{"compound": "Al1 Fe2 Ga1 Rh2 Ti2", "space_group": "P-4m2, #115", "method": "DFT-HSE06", "calculated minimum direct energy gap [eV]": 1.131}
{"compound": "Co3 Sb1", "space_group": "Pm-3m, #221", "method": "DFT-HSE06", "remark": "doubtful", "calculated minimum direct energy gap [eV]": 1.284}
{"compound": "Cd1 Cs1 La1 Te3", "space_group": "Cmcm, #63", "system": "-0.75% [100] uniaxial strain", "method": "DFT-r2SCAN", "calculated minimum direct energy gap [eV]": 2.125}
{"compound": "S1 Se2 Te1 Zn4", "space_group": "Cm, #8", "system": "-1.2% [010] uniaxial strain", "method": "HSE06@PBE", "calculated minimum direct energy gap [eV]": 1.700}
{"compound": "Mg2 Pb3 S3 Se2", "space_group": "Imm2, #44", "system": "(001) biaxial strain, ε = +1%", "method": "DFT-HSE06", "calculated minimum direct energy gap [eV]": 1.402, "strain energy [meV per atom]": 1.496, "average in-plane stress (tensile positive) [GPa]": 1.063}
{"compound": "trigonal K2GeF6", "system": "(0001) biaxial strain, ε = +2.4%", "method": "GW (G0W0@PBE)", "calculated minimum direct energy gap [eV]": 10.34}
{"compound": "C3 Cl3 N3", "space_group": "C2/c, #15", "system": "pressure: 2 GPa", "method": "r²SCAN+D4", "calculated minimum direct energy gap [eV]": 4.113}
{"compound": "Ca1 O10 Sr1 Ti4", "space_group": "P1, #1", "method": "DFT-HSE06", "calculated minimum direct energy gap [eV]": 4.760}
{"compound": "Ge1 Si10 Sn1", "space_group": "P3m1, #156", "method": "sX-LDA", "remark": "doubtful: the gap is so narrow that the bands may be crossed or inverted", "calculated minimum direct energy gap [eV]": 0.633}
{"compound": "Cd2 Hg1 Te4 Zn1", "space_group": "Cm, #8", "system": "[001], [010] shear strain component = +4.5%", "method": "DFT-HSE06", "calculated minimum direct energy gap [eV]": 1.037, "strain energy [meV per atom]": 3.991, "shear stress τ [GPa]": 0.842}
{"compound": "Br", "space_group": "Cmce, #64", "method": "QSGW", "calculated minimum direct energy gap [eV]": 4.343}
{"compound": "half-Heusler YNiBi", "space_group": "F-43m", "system": "-2% biaxial strain in the (001) plane", "method": "GW (G0W0@PBE)", "calculated minimum direct energy gap [eV]": 0.992}
{"compound": "S2 Sn1", "space_group": "Fd-3m, #227", "system": "pressure: 1 GPa", "method": "DFT-HSE06", "calculated minimum direct energy gap [eV]": 2.271, "directionally averaged hole effective mass (harmonic mean) [m_e]": 0.786, "experiment": "S2 Sn1 (CdI2 type, P-3m1) at ambient pressure: smallest direct gap = 2.88 eV (single crystal, forbidden direct transitions, optical absorption)"}
{"compound": "As6 Ge3 Mg4 P2 Si1", "space_group": "P1, #1", "method": "DFT-r2SCAN", "calculated minimum direct energy gap [eV]": 1.563}
{"compound": "Hg2Zn2S3Te", "space_group": "Cm", "method": "HSE12s", "calculated minimum direct energy gap [eV]": 1.062, "median optical transition energy [eV]": 5.512}
{"compound": "cinnabar (HgS)", "system": "pressure: 1.5 GPa", "method": "HSE06+D3", "calculated minimum direct energy gap [eV]": 2.229, "directionally averaged hole effective mass (harmonic mean) [m_e]": 0.998, "experiment": "HgS (P3121) at ambient pressure: band gap = 2.0 eV (red form)"}
{"compound": "Pb1 S3 Sn1", "space_group": "Cmcm, #63", "method": "DFT-HSE06", "calculated minimum direct energy gap [eV]": 1.706, "directionally averaged hole effective mass (harmonic mean) [m_e]": 0.583, "experiment": "Pb1 S3 Sn1 (orthorhombic, Pnma): band gap = 1.05 eV"}
{"compound": "Al3 B1 P4", "space_group": "Amm2, #38", "method": "DFT-PBEsol", "calculated minimum direct energy gap [eV]": 0.910}
{"compound": "Al1 K1 O6 Pb1 Sn1", "space_group": "R3, #146", "method": "HSE12s", "calculated minimum direct energy gap [eV]": 2.067}
{"compound": "orthorhombic perovskite SrZrO3", "space_group": "Pnma, #62", "system": "(100)-plane biaxial strain: +3%, cell clamped out of plane", "method": "AM05", "calculated minimum direct energy gap [eV]": 3.478}
{"compound": "Cs1 I3 Pb1", "space_group": "Cmcm, #63", "method": "DFT (LDA)", "calculated minimum direct energy gap [eV]": 2.284}
{"compound": "Nb1 O8 V1 Y2", "space_group": "I-4m2, #119", "system": "(110) biaxial strain, ε = +0.5%", "method": "DFT-r2SCAN", "calculated minimum direct energy gap [eV]": 3.735}
{"compound": "C10H16N2O3Se4", "space_group": "C2/c, #15", "method": "DD-r²SCANH", "calculated minimum direct energy gap [eV]": 4.657}
{"compound": "C8H6I4", "space_group": "P-1, #2", "system": "pressure: 4.5 GPa", "method": "HSE06+D3(BJ)", "calculated minimum direct energy gap [eV]": 3.239, "directionally averaged hole effective mass (harmonic mean) [m_e]": 0.751}